Calculated properties

crystal & symmetry & case & functional & remark & result & measured \\
\hline
RbBC4N4 & I41/a, No. 88 & Ge incorporated on the B sublattice, 1 of 4 replaced & PBEsol & doubtful: the cell's symmetry or starting geometry may have kept it from a lower structure & calculated largest gap near E_F 4.455 eV; calculated energy of the lowest unoccupied state relative to the highest occupied state 0.356 eV & - \\
Heusler TiCu2In & Fm-3m & neutral Cu-on-Ti antisite, 32-atom cell, from the pure elements & r2SCAN & - & formation energy 1.06 eV & - \\
TiZnN2 & I-42d, No. 122 & neutral Zn antisite on the N site, supercell of 40 atoms & HSE06 & - & calculated largest gap near E_F 1.960 eV; calculated energy of the lowest unoccupied state relative to the highest occupied state 0.000 eV & - \\
MoWSe2Te2 & Pmm2, No. 25 & Sb incorporated on the Te sublattice (next to 3 W), 1 of 8 replaced & rVV10 & - & substitution energy E_sub 1.17 eV & - \\
Au3Ba6SbAs2 & Immm, No. 71 & - & r2SCAN+D4 & doubtful & m_e* 0.17 m_0 & - \\
Ir3Y5 & Cc, No. 9 & neutral vacant Ir site (10-fold site), Y-rich limit, 32-atom supercell & SevenNet-0 (machine-learned potential) & - & formation energy 0.02 eV & - \\
BaAg2GeSe4 & I-42m & - & r2SCAN & - & ΔH_f -0.85 eV atom⁻¹ & - \\
stannite SnZnCu2S4 & - & Hg incorporated on the Zn sublattice, 1 of 4 replaced & HSE06 & doubtful: it includes the strain energy of another functional's geometry & substitution energy E_sub 1.53 eV & - \\
Al3Rh2Fe & P4/mmm, No. 123 & - & HSE06 & - & electronic DOS in a window of about ±0.4 eV centered on the Fermi energy 0.185 states/eV per atom & - \\
PtMo5Nb6 & Immm, No. 71 & - & HSE06 & doubtful: it includes the strain energy of another functional's geometry & ΔH_f -0.27 eV atom⁻¹ & - \\
AuLa2Ge & Fm-3m, No. 225 & (110) face, 7.9 Å slab & PBEsol & - & electronic DOS in a window of about ±0.2 eV centered on the Fermi energy 1.008 states/eV per atom & - \\
CaSc2O4 & Cmcm & Y substituting for Ca, 1 in 6 & PBEsol & - & substitution energy E_sub -0.52 eV & - \\
FeCo5Ni6 & Immm & - & PBEsol & - & volume per atom 10.5 Å³/atom & - \\
ZrHfCTe & P63mc, No. 186 & neutral H interstitial, supercell of 32 atoms & PBEsol & - & electronic DOS in a window of about ±0.4 eV centered on the Fermi energy 0.276 states/eV per atom & - \\
CuCsF3 & P4/mbm, No. 127 & (101) face, 10.0 Å slab & r2SCAN+D3(BJ) & doubtful: it includes the strain energy of another functional's geometry & surface energy σ 0.47 J m-2 & - \\
InNH5OF4 & P-1 & neutral H vacancy (site 3 of 5), 24-atom cell & evGW@r2SCAN & doubtful & calculated largest gap near E_F 7.232 eV & - \\
γ-InSe & R3m, No. 160 & Zn incorporated on the Se sublattice (site 2 of 2), 1 of 14 replaced & HSE06+D3(BJ) & doubtful: it includes the strain energy of another functional's geometry & substitution energy E_sub 3.58 eV & - \\
La4Y2O9 & Cm & neutral La vacancy (site 1 of 4), 30-atom cell & vdW-DF-cx & - & calculated largest gap near E_F 3.163 eV; calculated energy of the lowest unoccupied state relative to the highest occupied state 0.368 eV & - \\
Cd3Mg2S5 & Imm2, No. 44 & neutral vacant S site (next to 3 Cd and 1 Mg), 30-atom cell, μ_i = μ_i(pure element) & HSE06 & doubtful: it includes the strain energy of another functional's geometry & formation energy 3.12 eV & - \\
TiLaSb2 & P4/nmm, No. 129 & (101) face, 11.9 Å slab & PBEsol & - & E_vac − E_F 4.09 eV & - \\
Zn2La4O & I4/mmm, No. 139 & - & HSE06 & - & electronic DOS in a window of about ±0.2 eV centered on the Fermi energy 0.288 states/eV per atom & - \\
GaIn3N2As2 & Cm, No. 8 & (010) face, 7.7 Å slab & HISS & - & calculated E_gap 1.69 eV & - \\
W2MoCrN4 & P-6m2 & - & HSE06 & - & electronic DOS in a window of about ±0.4 eV centered on the Fermi energy 0.423 states/eV per atom & - \\
Ta5Ti2 & I4/mmm, No. 139 & neutral vacant Ti site, supercell of 35 atoms & BEEF-vdW & - & electronic DOS in a window of about ±0.4 eV centered on the Fermi energy 1.292 states/eV per atom & - \\
Hg3Tl2Se4 & C2/c, No. 15 & neutral vacant Tl site, supercell of 36 atoms & r2SCAN & - & mean outward displacement of first-shell atoms from the defect site 0.061 Å; largest displacement of a host atom 0.219 Å & - \\
GaCu2AgS4 & I-42m, No. 121 & Cl incorporated on the S sublattice, 1 of 16 replaced & HSE06 & - & substitution energy E_sub -1.32 eV & - \\
W3V2Ti2 & R-3m, No. 166 & - & r2SCAN & - & calculated E_gap 0.00 eV & - \\
ScHfCuGa & F-43m & - & vdW-DF & doubtful: it includes the strain energy of another functional's geometry & ΔH_f -0.29 eV atom⁻¹ & - \\
delafossite InAgO2 & R-3m, No. 166 & Ir incorporated on the In sublattice, 1 of 7 replaced & r2SCAN & - & cell length a 3.266 Å; lattice parameter c 18.88 Å; average distance from the dopant site to its 6 nearest neighbors 2.065 Å; change in average atomic volume -1.480 % & - \\
BaIr & R-3m & neutral Ba vacancy, 28-atom cell, Ba-rich & PBEsol & doubtful & formation energy 2.78 eV & - \\
Pt3Cr & I4/mmm, No. 139 & - & PBEsol & - & electronic DOS in a window of about ±0.4 eV centered on the Fermi energy 1.056 states/eV per atom; max. atomic spin moment m_s 2.442 μB & Pt3Cr (Pm-3m): ordered moment = 2.22 μB (for Cr, 300 K, ordered alloy) \\
Ga2RuV5 & P-4m2, No. 115 & Fe incorporated on the vanadium sublattice (site 1 of 2), 1 of 20 replaced & HSE06 & - & substitution energy E_sub 1.85 eV & - \\